First-principles data

1. Mg4Bi2AsPO12 [Amm2]: SOGGA V/N 13 A^3/atom
2. RhV4 [No. 87]: SevenNet-l3i5 (machine-learned potential) V/N 14 A^3/atom
3. RbHS (rubidium hydrosulfide) [No. 107]: DFT (PBEsol) V/N 28 A^3/atom
4. Li2GeSTe2 [No. 156]: r2SCAN+SOC V/N 22 A^3/atom
5. AlTlZnSeTe3 [No. 1]: hybrid DFT (HSE06) V/N 31 A^3/atom
6. ordered In0.75Ga0.25P0.5Sb0.5 [No. 160], under biaxial strain of +2.4% in the (0001) plane: SevenNet-0 (machine-learned potential) V/N 30 A^3/atom
7. AlGaSrTe4 [No. 125]: DFT (PBEsol) V/N 32 A^3/atom
8. ordered Mg0.5Zn0.5S [No. 156], under biaxial strain of -1.2% in the (0001) plane: DFT (r2SCAN) V/N 21 A^3/atom
9. Al6BAs7 [R3m]: DFT (r2SCAN) V/N 22 A^3/atom
10. GaBP2 [No. 156]: hybrid DFT (HSE06) V/N 16 A^3/atom
11. Zn2Ag2LaMg [No. 164]: DFT (PBEsol) V/N 20 A^3/atom
12. CoNbSi [No. 189]: AM05 V/N 13 A^3/atom
13. GaRh2Hf [No. 139]: HSE12 V/N 15 A^3/atom
14. TaLaMg2O6 [No. 148]: r2SCAN+rVV10 V/N 13 A^3/atom
15. Ti4VMo3C4 [R3m]: r2SCAN+SOC V/N 12 A^3/atom
16. Cu2Pt3 [No. 166], under an applied pressure of 8 GPa: r2SCAN+rVV10 V/N 13 A^3/atom
17. Ga2InB2Sb5 [No. 160]: PET-OMAD-S (machine-learned potential) V/N 25 A^3/atom
18. Hg3S2Se [No. 157]: Stillinger-Weber (force field) V/N 26 A^3/atom
19. SrRaO2 [No. 166]: DFT (r2SCAN) V/N 20 A^3/atom
20. CuAg2VTe4 [P-42m]: DFT (r2SCAN) V/N 30 A^3/atom
21. Zn3BeS4 [No. 215], under uniaxial strain of +0.8% in the [001] direction: DFT (LDA) V/N 17 A^3/atom
22. zinc-blende BeS [F-43m], -1.5% biaxial strain in the (111) plane: DFT (r2SCAN) V/N 14 A^3/atom
23. ordered Cd0.75Zn0.25Se [No. 121]: Stillinger-Weber (force field) V/N 26 A^3/atom
24. Al3NP2 [No. 115], under uniaxial strain of -1.5% in the [001] direction: DFT (r2SCAN) V/N 16 A^3/atom